Calculated properties

gaseous SiClI3⁻, doublet, anion of: chlorotriiodosilane by ωB97X-D3(BJ) => widest I–Si–I angle 145 deg